DFT results

formula & symmetry & case & theory & remark & highest-frequency Γ mode without LO–TO splitting [cm⁻¹] \\
\hline
CoPdNi4 & Cmmm, orthorhombic & +0.75% biaxial strain in the (001) plane & DFT (r2SCAN) & without LO-TO splitting & 275 \\
InAl3As3P & Pm, monoclinic & - & DFT (r2SCAN) & without LO-TO splitting & 403 \\